DFT results

formula & system & method & remark & result \\
\hline
CH2C(C)CH2 adsorbed on Al-terminated Al3Ta(110) & - & rev-vdW-DF2 & - & shortest C–Al bond length between adsorbate and surface 1.97 angstrom; shortest C–Ta bond length between adsorbate and surface 2.40 angstrom; longest intra-adsorbate C-C bond length 1.48 angstrom; intramolecular C–H bond length of the adsorbed species 1.10 angstrom \\
CH3 adsorbed on Al-terminated θ-CuAl2(001) precovered with 10.9 O per nm² & 1.46 nm² cell & rev-vdW-DF2 & the surface itself rearranges; an adsorbed state may be short-lived; the layer has a lower arrangement that the search missed; may include a further rebuilding of the surface & shortest C–Al bond length between adsorbate and surface 1.97 angstrom; intramolecular C–H bond length of the adsorbed species 1.10 angstrom \\